First-principles data

alpha-Al2O3 (R-3c), S on O's site, charge +1, spin 1/2, about C2 symmetry, nucleus: O with 4 Al at 1.83 to 1.98 Å, 2.91 Å from the atom with the most spin, mean of 2 alike
functional: PBEsol on HSE06 geometries
remark: this charge is never the stable one; the sign means little, as η is near 1
quadrupole coupling eQVzz/h of ¹⁷O: 2.29 MHz